Simulation summary

Task: estimate the r2SCAN+rVV10 result for a surface O atom (bonded to Zn and Ga, and to B of the adsorbate; 0.5 Å below the adsorbate-free surface's top heavy atom) beside reacted B2H6 (split into B2H5 (on O) and H (on Ga)) on non-crystalline InGaZnO4 carrying 6.9 OH per nm² of surface (coverage = 0.86/nm2) (remark: one small patch, and a learned potential made the glass; the surface is metastable, as it has a lower form; other products may be lower).
Answer: bond length d(O-Zn) 1.94 Å, bond length d(O-Ga) 2.03 Å and d(O–B_ads) 1.36 Å